Calculated properties

compound	space group	system	theory	theoretical band gap E_g [eV]
Al1 Ca2 Nb1 O6	Fm-3m	in the unit cell of Sr2AlNbO6	DFT-PBEsol	3.0